Simulation summary

Formula  System  Functional  Remark  Distance from the attacked Si to the leaving C [Å]  Distance from the attacked Si to the molecule's O [Å]  Distance from the molecule's O to the transferred H [Å]  Distance from the leaving C to the transferred H [Å]
amorphous SiC:H with a hydrogen content of 42 at.% (simulation cell Si$_{40}$C$_{44}$H$_{60}$)  reaction Si-C + CH3OH → Si-OCH3 + H-C of one molecule with one Si-C bond, representative Si–C bond of 1.89 Å, attacked Si 4-coordinated by C, leaving C bonded to 2 H and 2 Si at 105°, 107° and 115° to the bond, transition state  r2SCAN+rVV10  the glass is a bond-switching model; the highest of 2 saddles; a higher saddle may lie on the way  2.95  2.30  2.51  1.09